Calculated properties

r2SCAN run on PdGaCrO6 in P42nm finished: DOS effective mass md* of the conduction band = 1.5 m_e, effective conduction band density of states (300 K) = 4.8e+19 cm^-3, energy offset of the next same-spin conduction band = 0.78 eV, effective mass (holes) = 1.4 m_e, density-of-states mass md* for holes = 3.3 m_e, valence-band effective DOS at 300 K = 1.5e+20 cm^-3
r²SCAN+rVV10 run on C₁₈H₂₂CuN₄O₈ in P1̄ finished: DOS effective mass md* of the conduction band = 9.0 m_e, effective conduction band density of states (300 K) = 6.8e+20 cm^-3, energy offset of the next same-spin conduction band = 0.32 eV, spin splitting between the conduction band edges = 0.34 eV, effective mass (holes) = 11 m_e, density-of-states mass md* for holes = 6.5 m_e
r2SCAN run on Rb₂ZrO₃ in Cmcm finished: DOS effective mass md* of the conduction band = 0.47 m_e, effective conduction band density of states (300 K) = 8.1e+18 cm^-3, energy separation between the two lowest conduction bands = 0.91 eV, effective mass (holes) = 2.3 m_e, density-of-states mass md* for holes = 3.6 m_e, valence-band effective DOS at 300 K = 1.7e+20 cm^-3
r²SCAN+U run on Li₂CaMoF₈ in I4̄ finished: DOS effective mass md* of the conduction band = 12 m_e, effective conduction band density of states (300 K) = 9.9e+20 cm^-3, energy offset of the next same-spin conduction band = 0.05 eV, spin splitting between the conduction band edges = 0.20 eV, effective mass (holes) = 7.3 m_e, density-of-states mass md* for holes = 4.4 m_e
r²SCAN+U run on ScV₂O₆ in Cm finished: DOS effective mass md* of the conduction band = 7.5 m_e, effective conduction band density of states (300 K) = 5.2e+20 cm^-3, energy offset of the next same-spin conduction band = 0.57 eV, spin splitting between the conduction band edges = 0.07 eV, effective mass (holes) = 13 m_e, density-of-states mass md* for holes = 11 m_e
r²SCAN+rVV10 run on KLi2AcCl6 in R3 finished: DOS effective mass md* of the conduction band = 0.70 m_e, effective conduction band density of states (300 K) = 1.5e+19 cm^-3, energy separation between the two lowest conduction bands = 0.24 eV, effective mass (holes) = 2.5 m_e, density-of-states mass md* for holes = 3.4 m_e, valence-band effective DOS at 300 K = 1.6e+20 cm^-3
r2SCAN run on Pb₂ReO₅ in P2/c finished: DOS effective mass md* of the conduction band = 5.2 m_e, effective conduction band density of states (300 K) = 3e+20 cm^-3, energy offset of the next same-spin conduction band = 0.00 eV, effective mass (holes) = 1.9 m_e, density-of-states mass md* for holes = 3.1 m_e, valence-band effective DOS at 300 K = 1.3e+20 cm^-3
r²SCAN+rVV10 run on Cs₂(SH)I in P2₁/m finished: DOS effective mass md* of the conduction band = 0.59 m_e, effective conduction band density of states (300 K) = 1.1e+19 cm^-3, energy separation between the two lowest conduction bands = 0.24 eV, effective mass (holes) = 4.0 m_e, density-of-states mass md* for holes = 6.5 m_e, valence-band effective DOS at 300 K = 4.2e+20 cm^-3
r2SCAN run on CaBiO₂Br in P2₁/m finished: DOS effective mass md* of the conduction band = 2.4 m_e, effective conduction band density of states (300 K) = 9.1e+19 cm^-3, energy separation between the two lowest conduction bands = 0.35 eV, effective mass (holes) = 1.6 m_e, density-of-states mass md* for holes = 2.4 m_e, valence-band effective DOS at 300 K = 9.4e+19 cm^-3
r²SCAN+rVV10 run on C18H10F2N2O in P-1 finished: DOS effective mass md* of the conduction band = 7.2 m_e, effective conduction band density of states (300 K) = 4.9e+20 cm^-3, energy separation between the two lowest conduction bands = 0.06 eV, effective mass (holes) = 11 m_e, density-of-states mass md* for holes = 13 m_e, valence-band effective DOS at 300 K = 1.1e+21 cm^-3
r²SCAN+rVV10 run on RbInS₂ in C2/c finished: DOS effective mass md* of the conduction band = 0.31 m_e, effective conduction band density of states (300 K) = 4.2e+18 cm^-3, energy separation between the two lowest conduction bands = 0.58 eV, effective mass (holes) = 2.2 m_e, density-of-states mass md* for holes = 6.9 m_e, valence-band effective DOS at 300 K = 4.6e+20 cm^-3
r2SCAN run on yavapaiite-type BaSn(PO₄)₂ finished: DOS effective mass md* of the conduction band = 0.67 m_e, effective conduction band density of states (300 K) = 1.4e+19 cm^-3, energy separation between the two lowest conduction bands = 2.02 eV, effective mass (holes) = 2.6 m_e, density-of-states mass md* for holes = 3.7 m_e, valence-band effective DOS at 300 K = 1.8e+20 cm^-3